Computed values

[PET-OMat-S+D3(BJ) (machine-learned potential)] InGa₂Al₂As₅ (space group R3m): formation energy from the elements = -0.29 eV/atom
[r²SCAN] CoNiCu₂Al₆ (space group P3m1) (remark: doubtful: it includes the strain energy of another functional's geometry): formation energy from the elements = -0.43 eV/atom